formula, system, functional, remark, result
single Mo adatom on one pseudomorphic layer of Pd grown on Ru(0001), -, r²SCAN+rVV10, this method missed its lab check on metal adatoms; functionals disagree on its spin; the added element's arrangement is assumed, energy change on adsorbing an isolated atom on the surface (negative if bound) -2.853 eV
"Si(100)-(2×1), with one H on each dimer atom", "etch step (*O)2(*SiH)SiH + H2O2(g) → (*O)(*SiH)SiH(OH) + *OOH (H2O2 breaking the Si-O back bond; O inserted in two of its back bonds), 1.18 nm² cell", HSE06-D3(BJ)//r²SCAN+rVV10, not checked against measurements, ΔE (separated reactants → product) -0.17 eV
polar Pca2₁ phase of ZrO2 with 12.5 cat.% Ti, "(001) film, equibiaxial strain +2%, one SQS realization, cell contents Zr28Ti4O64", LDA, not checked against measurements, "mean static dielectric constant at fixed strain 32.2; film k value (static, out-of-plane, fixed strain) 34.5; ε_∞ (mean) 5.72; static dielectric constant for E ∥ a (long axis), clamped cell 24.8; strain-clamped static dielectric constant ε_bb 37.3; polar-axis (c) static dielectric constant, strain-clamped 34.5"
"reaction [Ga(OH)3–OSi(OH)3]⁻(aq) + H3PO4(aq) (Ga–O cleavage, Ga silicate cluster model)", "1 M etchant, 3 more waters treated explicitly, bond from the metal to the incoming group forms first", ωB97M-V/C-PCM//B3LYP-D4, "this method missed its lab check; the change with temperature is unreliable; the metal has fewer neighbors than in many solids, so may react far more easily than its film; the metal may hold too few waters; ωB97M-V's barriers on metals are below measured ones; forms with a further bridge, which can be much lower, were left out", log10(k_Eyring/s⁻¹) per bond at 80 °C with 1 mol/L etchant 5.5; log10(k_Eyring/s⁻¹) per bond at 160 °C with 1 mol/L etchant 6.8
"aqueous conversion of [Fe(C2H5NO2)(OH)(H2O)4]²⁺ (octahedral, sextet, ligand bound by 1 carboxyl O, protonated at amine N) to [Fe(C2H4NO2)(H2O)4]²⁺ (octahedral, sextet, ligand bound by 1 amine N and 1 carboxyl O)", "balanced by liquid water; ligand, in any protonation state: glycinate", ωB97M-V/SMD//B3LYP-D4 with no outer waters, not checked against measurements, standard-state Gibbs free energy change (25 °C) 11.4 kJ mol⁻¹
dissociative electron capture by gaseous GeH2F to give GeH2⁻ and atomic fluorine, -, B2GP-PLYP-D3(BJ)//ωB97X-D3(BJ), not checked against measurements, thermodynamic threshold energy at 0 K 3.21 eV
dissociation of adsorbed N2H4 into adsorbed NH2NH and H on CH2CHCH2-precovered Mo(110) (2.7 CH2CHCH2 per nm²), supercell area of 1.12 nm², optB88-vdW//rev-vdW-DF2, not checked against measurements, ΔE of reaction with adsorbates at infinite separation -1.42 eV
gaseous Zr(NMe2)3(StBu), -, PBE0-D3(BJ), -, "minimum Zr-N distance from the central atom to a ligand 2.019 Å; r_max(Zr–N), central atom to ligand 2.032 Å; Zr-S internuclear separation (center-ligand) 2.495 Å; intrinsic atomic orbital charge on the central Zr 1.28 e; q_Bader(Zr), central atom 2.31 e"
gas-phase dissociative ionization e⁻ + SeH(NHMe) → Se(NHMe)⁺ + H + 2 e⁻, -, PBE0-D3(BJ)//ωB97X-D3(BJ), not checked against measurements, thermodynamic threshold energy at 0 K 10.81 eV
regular network Zn-O bond near the interface of a-InGa3Zn2O8 with an a-HfO2 overlayer, "0.3 Å into the amorphous HfO2 from interface 1, total charge 0, reaction: Zn-O + H2O → Zn-OH + H-O", HISS, one path at one site in one model; an end point may not be fully relaxed; not checked against measurements, barrier for the forward reaction 1.20 eV
a-In–Ga–Zn–O with cation ratio In:Ga:Zn = 3:1:1, "21 O atoms (those within 4 Å of the defect) at an O vacancy holding one H (charge -1; as H on metal; the missing O was bonded to 2 In and 2 Zn; nearest metals Ga at 1.6 Å, In at 1.6 Å, Zn at 2.1 Å, Ga at 3.2 Å and Zn at 3.4 Å)", r2SCAN, "not checked against measurements; a learned potential made the glass; it may ionize in a larger cell; metals trap two of the electrons, and in HSE06 such forms are almost never as stable as charge +1; without the cell's charged background, about 0.2 eV higher per unit of positive charge", "mean O 1s ΔBE (initial state, same atoms, defective minus defect-free) -0.18 eV"
"Co native oxide surface model: wurtzite CoO(0001), 5.7 OH/nm², all bridging", "reaction Ru(EtCp)2 → C14H17Ru* + H* (by C-H scission; Ru(EtCp)2 = bis(ethylcyclopentadienyl)ruthenium) at a full inhibitor layer of butanethiol (bound by BuSH + OH* → C4H9S* + H2O; 5.7 per nm²), less one molecule per cell,, surface cell area 1.40 nm²", r²SCAN+rVV10, "not checked against measurements; from a constrained structure, not a true saddle", "transition-state energy referenced to the reactants at infinite separation 2.59 eV; energy barrier with respect to the adsorbed state 3.19 eV; change in transition-state energy on inhibition, inhibited minus uninhibited, most favourable site on each surface 2.49 eV"
"initially bare anatase TiO2(101), after replacing 3.4 O per nm² by 2 Br each", "reaction O(surface) + 2 HBr(g) → 2 Br(surface) + H2O(g), 1.16 nm² cell", RPBE//r²SCAN+rVV10, not checked against measurements, "mean reaction energy between zero coverage and this coverage -0.06 eV; coverage-averaged reaction energy, 2.6 nm⁻² → this coverage 0.66 eV"
gaseous SiF3(OtBu), name: (tert-butoxy)trifluorosilane, ωB97M-V without VV10//ωB97X-D3(BJ), -, total dipole moment 3.12 D
amorphous Ga-Zn oxide (Ga:Zn = 5:1), "Ga atom (neighbours O at 1.84, 1.86 and 1.89 Å; nearest metal Ga at 2.96 Å; 1.66 Å from the defect) with the most spin in its sphere at an O vacancy (charge +1; the missing O was bonded to 3 Ga; nearest metals Ga at 1.7 Å, Ga at 1.9 Å, Ga at 2.1 Å, Ga at 2.8 Å and Zn at 3.1 Å)", HSE06 on r²SCAN geometries, not checked against measurements; a learned potential made the glass; this method's Ga and In couplings were 30 to 70% too small in two measured radicals; the isotropic part lacks core polarization; this form is never the stable one in HSE06, "⁶⁹Ga isotropic hyperfine coupling constant 1852 MHz; principal hyperfine parameter A_ii(⁶⁹Ga), smallest by absolute value 1782 MHz; ⁶⁹Ga hyperfine tensor eigenvalue of second-largest magnitude 1783 MHz; ⁶⁹Ga hyperfine principal value (largest in magnitude) 1990 MHz"
"freestanding (011)-oriented Hf0.5Zr0.5O2 thin film 8 cation layers thick, cut from the ferroelectric orthorhombic Pca2_1 phase", "polar along c, Hf and Zr ordered in alternate layers, positive face carrying 1 extra OH⁻ and negative face 1 extra H⁺ per 37 Å²", r²SCAN+rVV10, the same calculation in HSE06 missed its lab check; sensitive to the arrangement of H; the k-mesh can miss a band edge, ionisation energy from the bulk band edge (polarisation's positive face) 7.39 eV; ionisation energy from the bulk band edge (polarisation's negative face) 6.15 eV
Si2Cl6 adsorbed at the bare (010) face of β-Ga2O3, "coverage 0.73 per nm², reacted: split into Si2Cl4 (on O) and 2 × Cl (on Ga), 2 Si-Cl bonds opened", rev-vdW-DF2//r²SCAN+rVV10, "not checked against measurements; the surface is metastable, as it has a lower form; other products may be lower", "reactive chemisorption energy, gas-phase reference (negative = exothermic) -4.75 eV"
amorphous Si3N4 slab terminated by NH2 (4.3 nm⁻²) and NH (4.3 nm⁻²), "Si atom (bonded to 2 H and I, and to N of the surface) of intact adsorbed SiH2I2, surface coverage 0.86 nm⁻²", PBEsol ΔSCF on r²SCAN+rVV10 geometries, "its lab check passed, but had no case like this; one small patch, and a learned potential made the glass; the surface is metastable, as it has a lower form; partly dissociated, with a bond stretched by over 18%", binding energy E_b of the silicon 2p3/2 level with respect to the vacuum level of the surface without adsorbates (calibrated to one measured line) 105.07 eV; Si 2p3/2 chemical shift referenced to the substrate's own Si 2p3/2 line -0.03 eV
uncovered amorphous Al2O3 surface, "reaction Al* + 3 HCOOH(g) → Al vacancy holding 3 H + Al(HCOO)3(g) at a top Al atom (originally bonded to 3 O), 1.11 nm² supercell", ωB97M-V//r²SCAN+rVV10, r2SCAN+rVV10 missed its lab check on which materials etch; one patch of a glass that a learned potential made, energy change of the overall reaction per etched atom -2.77 eV
CsCl-type RhAl(110) / about 10 Å of melt-quenched TiN / CsCl-type RhAl(110) junction, "lowest-energy structure of 3 small-cell samples, stack written from bottom to top, close-packed directions parallel", PBEsol + Landauer transport, the same calculation in r2SCAN missed its lab check on sharp joins of pure metals; a learned potential made the glass, RA 9.65 fΩ m²; mean electron reflectivity 80.4 %; areal Landauer conductance 0.08327 ×10¹⁵ S/m²
non-crystalline Ga-Zn oxide of metal composition Ga:Zn = 1:1, "O atom (bonded to 1 Ga and 2 Zn; to 1 Ga and 3 Zn without the defect; 2.64 Å from the defect) at interstitial H (charge -1; as a hydroxyl; nearest metals Ga at 2.4 Å, Zn at 2.4 Å, Zn at 2.7 Å, Zn at 3.1 Å and Zn at 3.2 Å)", r2SCAN, "such values missed their lab check; a learned potential made the glass; metals trap two of the electrons, and in HSE06 such forms are almost never as stable as charge +1; includes a lasting rearrangement of the glass", C_Q(¹⁷O) -3.78 MHz; η (EFG) 0.86
formation of the NiCl⁺/Cl⁻ ion pair in electron collisions with free NiCl2 molecules, -, PBE0-D3(BJ)//ωB97X-D3(BJ), not checked against measurements, thermodynamic threshold energy at 0 K 9.43 eV
wurtzite GaN with Zn on 4.17% of the cation sites and Sn on 4.17% of the cation sites, "stress-free, one quasi-random Ga44Zn2Sn2N48 cell", r²SCAN+rVV10, -, density 6.195 g/cm³; effective frequency of polar phonons polarized perpendicular to c 546 1/cm; effective polar optical phonon frequency parallel to the c axis 523 1/cm
isolated neutral S–K diatomic system, "collision treated classically, repulsive wall only, lowest state found, as a function of relative translational energy", scalar-relativistic LDA, not checked against measurements, cross section for momentum transfer at an energy of 100 eV 3.34 Å²; cross section for momentum transfer at an energy of 300 eV 1.94 Å²; cross section for momentum transfer at an energy of 1000 eV 0.843 Å²; cross section for momentum transfer at an energy of 3000 eV 0.365 Å²
regular Si-Si bond with added H near the interface of SiO2 on Si(001), 0.2 angstroms inside the SiO2 (amorphous) from interface 2, HSE06, one site in one model; the passivant doesn't stay bonded at the defect; the defect moves or rebonds away from this site; not checked against measurements, "energy change on passivation, with atoms exchanged with H2 molecules and the Fermi level at the centre of the silicon band gap (negative if energy is released) 0.90 eV"
lanthanum replacing zirconium paired with a vacancy of oxygen at the 180-degree domain wall on (100) in polar orthorhombic (Pca21) ZrO2, "with the tetragonal pattern reversed and the polar layers in register, charge +1, defect at (0, 0, 0) and (0.25, -0.25, 0.25) of the non-polar parent's cell, 3-fold O site, one defect per 51 Å² of wall", PBEsol on r²SCAN+rVV10 geometries, "not checked against measurements; the wall slides freely from some places; uncorrected for its images' field, which can attract the wall", "E_bind (defect–wall, positive when attractive) 1.297 eV"
the gas-phase dissociative electron attachment e⁻ + SbMe2(NHMe) → SbMe2 + NHMe⁻, -, r²SCAN-D4//ωB97X-D3(BJ), not checked against measurements, thermodynamic threshold energy at 0 K 2.01 eV
gaseous Al(NMe2)2, name: bis(dimethylamido)aluminium, ωB97X-D3(BJ), -, Al Hirshfeld charge 0.38 e; Hirshfeld partial charge on each N(CH3)2 ligand -0.19 e; Hirshfeld spin population on the Al atom 0.81; Hirshfeld spin on each dimethylamide ligand 0.09
Ti substituting for Al at the Σ3 (111)[1-10] symmetric tilt grain boundary in CsCl-type IrAl, one solute atom per 0.62 nm², r2SCAN, not checked against measurements; the fracture surfaces are metastable, "Rice-Wang change in work of separation per solute atom, solute left in its as-cleaved position (negative if embrittling) 0.77 eV; work of separation with solute minus that without, per area (solute not moved to another surface site after cleavage) 0.20 J m-2; solute segregation energy to the free surface of IrAl, substitutional bulk reference, no migration to another surface site after cleavage (negative favours segregation) -0.18 eV"
"InGaZnO4 (amorphous, bare surface)", "surface Zn atom (bonded to 4 O; 1.7 Å below the adsorbate-free surface's top heavy atom) beside reacted ZnMe2 (split into CH3Zn (on O) and CH3 (on In)), surface coverage 0.86 nm⁻²", r²SCAN ΔSCF on r²SCAN+rVV10 geometries, "its lab check passed, but had no case like this; one small patch, and a learned potential made the glass; other products may be lower", Zn 2p3/2 chemical shift referenced to the substrate's own Zn 2p3/2 line 0.37 eV; initial-state Zn 2p3/2 chemical shift referenced to the substrate signal 0.28 eV; Zn 2p3/2 core-level shift from the substrate line (final-state part only) 0.09 eV
non-crystalline In-Zn oxide of metal composition In:Zn = 1:3, "O atom (bonded to 3 In and 1 Zn; to 3 In and 2 Zn without the defect; 3.04 Å from the defect) at interstitial H (charge +1; as a hydroxyl; nearest metals Zn at 2.4 Å, Zn at 2.4 Å, Zn at 2.5 Å, Zn at 2.9 Å and Zn at 2.9 Å)", HSE06 on r²SCAN geometries, such values missed their lab check; a learned potential made the glass, C_Q(¹⁷O) 4.69 MHz
scission of the Si-N bond of Si(NH2)2F-NHSiH3 (a Si3N4 model cluster) by OH⁻ in aqueous solution, "associative pathway, 2 additional explicit waters, etchant concentration 1 mol/L", ωB97M-V/C-PCM//B3LYP-D4, this method missed its lab check, "Gibbs free energy of association of the separated reactants into the reactant complex at 25 °C 26.4 kJ mol⁻¹; G(TS1) − G(separated reactants) for Si–O bond formation with H transfer at 25 °C 45.4 kJ mol⁻¹; ΔG for forming the first intermediate, an adduct, from the separate reactants at 25 °C -19.8 kJ mol⁻¹; TS2 free energy referenced to the free reactants (H-transfer step, T = 25 °C) 17.1 kJ mol⁻¹; Gibbs free energy change from the separated reactants to the second intermediate, an adduct, at 25 °C 20.7 kJ mol⁻¹; Gibbs energy of the third activated complex (breaking of the Si-N bond and transfer of H) minus that of the separated reactants at 25 °C 24.3 kJ mol⁻¹"